First-principles data

compound  case  method  E_vac − E_VBM [eV]
Bi2Te2Se  2D slab, in-plane strain: -0.75%, biaxial  PBE+D3  5.3